Calculated properties

Crystal	Case	Functional	Remark	ΔEB(La 3d) relative to the perfect crystal (initial state, mean of 3 atoms 3.7 Å from the defect centre) [eV]	La 3d binding energy shift relative to defect-free bulk in the initial-state approximation (single atom 3.8 Å from the defect centre) [eV]	ΔEB(La 3d) relative to the perfect crystal (initial state, mean of 4 atoms 3.9 Å from the defect centre) [eV]	La 3d binding energy shift relative to defect-free bulk in the initial-state approximation (single atom 5.5 Å from the defect centre) [eV]
hexagonal lanthanum(III) oxide	La vacancy (VLa), charge -3	r²SCAN	such values missed their lab check, which had only other elements	-0.11	-0.34	-0.36	-0.55